DFT results

wurtzite GaN (P63mc), Ru on Ga's site, charge 0, spin 1/2, about Cs symmetry, nucleus: Ga with 4 N at 1.94 to 1.95 Å, 3.17 Å from the atom with the most spin, mean of 2 alike; DFT-HSE06 (remark: the isotropic part lacks core polarization); isotropic hf interaction constant a of ⁶⁹Ga: -13.5 MHz; axial hyperfine coupling constant b of ⁶⁹Ga (with A∥ = a + 2b): 1.26 MHz
a-In-Zn-O (cation ratio In:Zn = 1:1), O atom (bonded to 2 In and 1 Zn; 2.14 Å from the defect) at interstitial H (charge -1; as a hydroxyl; nearest metals Zn at 2.3 Å, Zn at 2.5 Å, In at 2.8 Å, Zn at 3.3 Å and In at 3.3 Å); HSE06 on r2SCAN geometries (remark: such values missed their lab check; a learned potential made the glass; it may ionize in a larger cell; metals trap two of the electrons, and in HSE06 such forms are almost never as stable as charge +1); ¹⁷O NMR quadrupolar coupling parameter C_Q: 5.90 MHz
protonolysis reaction Nb(NH2)F4(g) + NH3(g) → Nb(NH2)2F3(g) + HF(g); PW6B95-D3(BJ)//ωB97X-D3(BJ) (remark: the same calculation in ωB97M-V missed its lab check on activation energies; the saddle lies below the separated products); enthalpy barrier at 298 K with respect to the free reactants on the singlet potential energy surface: 57.4 kJ/mol
vanadium nitride (VN) (P-6m2), vacancy-mediated migration of Rh, substituting for V, as a complex with a vacant V site; PBEsol on r2SCAN geometries (remark: the same calculation in r2SCAN missed its lab check); extrinsic diffusion activation energy (fixed vacancy concentration): 2.38 eV